Computed values

amorphous In-Ga-Zn oxide (In:Ga:Zn = 4:1:1), In atom (bonded to 5 O; 3.48 Å from the defect) at an O vacancy holding one H (charge +1; as H on metal; the missing O was bonded to 3 In and 1 Ga; nearest metals In at 2.2 Å, In at 2.3 Å, Zn at 2.8 Å, In at 2.8 Å and Ga at 3.3 Å) by r2SCAN (remark: not checked against measurements; a learned potential made the glass; without the cell's charged background, about 0.2 eV higher per unit of positive charge; with the core hole its sign may differ) => initial-state In 1s core-level binding energy shift relative to the In average in the defect-free film -0.22 eV, initial-state In 1s core-level binding energy shift relative to the same atom in the defect-free structure 0.01 eV